Within ωB97M-V//ωB97X-D3(BJ), dissociative electron capture by gaseous SbOBr$_3$ to give SbOBr$_2$ + Br⁻ (remark: not checked against measurements) is found to have a thermochemical threshold at 0 K of -1.21 eV.
Within r2SCAN, HfO$_2$ in the polar orthorhombic Pca2_1 phase (single-domain (011) epitaxial film at -2% in-plane biaxial strain, 1 ∥ long axis, 3 ∥ polarization defined relative to the fluorite phase) (remark: not checked against measurements) is found to have a C11 of 460 GPa, a C22 of 451 GPa, a C33 of 430 GPa, a C23 of 151 GPa, a C13 of 143 GPa and a C12 of 185 GPa.
Within PBEsol Born charges, the cell's unreacted Si-H bonds (7, held in place) around the step SiHCl3(g) → SiHCl2* + Cl* (at two bonded surface atoms (bare Si and bare Si)) on Si(110) slab with H atoms on the remaining surface sites (computational cell 1.3 nm² in area) (remark: not checked against measurements; rough, from few k-points) is found to have a total stretching-mode intensity I$_{IR}$ before the reaction step (surface-normal field) of 54 km/mol.
Within a collision-limit estimate on CCSD(T)//PBE0-D3(BJ), the gas-phase reaction NbCl4(SMe) → NbCl4 + SMe (remark: not checked against measurements) is found to have a log10 of the upper limit to the high-pressure-limit rate constant (s⁻¹) at 200 °C of -3.7, a log10 of the upper limit to the high-pressure-limit rate constant (s⁻¹) at 300 °C of 0.2 and a log10 of the upper limit to the high-pressure-limit rate constant (s⁻¹) at 400 °C of 2.9.
Within HSE06, a Cl interstitial defect ($\mathrm{Cl_{i}}$) in γ-InSe (remark: a lower state may be missing; a charge may not be stable; a further charge may be stable; this method missed its lab check) is found to have an upper limit of the stable charge-state range of 1 e and a minimum stable charge state of -1 e.
Within harmonic transition-state theory on RPBE//rev-vdW-DF2, the reaction Ta(N(CH3)2)(NH2)* → Ta(N(CH3)2)(NH)* + H* on N-terminated ε-TaN(10-11) is found to have a log10(k$_1$/s⁻¹), forward step, T = 200 °C of 9.3, a log10(k$_1$/s⁻¹), forward step, T = 300 °C of 10.2, a log10(k$_1$/s⁻¹), forward step, T = 400 °C of 10.8 and a common logarithm of the rate constant of the back reaction in s⁻¹ per site, at 300 °C and unit coverages of 2.3.
Within LAK on r2SCAN geometries, a Zn atom (bonded to 4 O; 2.42 Å from the defect) at interstitial H (charge -1; as a hydroxyl; nearest metals Zn at 2.4 Å, Ga at 2.4 Å, Zn at 2.4 Å, Zn at 2.7 Å and Zn at 2.7 Å) in amorphous Ga-Zn oxide (Ga:Zn = 1:2) (remark: such values missed their lab check; a learned potential made the glass; metals trap two of the electrons, and in HSE06 such forms are almost never as stable as charge +1) is found to have a nuclear quadrupole coupling constant C_Q of ⁶⁷Zn of -12.3 MHz.
substitutional Ta on the W site of freestanding single-layer Janus WSSe (2H phase) was studied in HSE06 (remark: the spin is unsure; such sites, shapes and spins missed their lab check), where its net magnetic moment from spin at q = +1 equals 2 μ_B.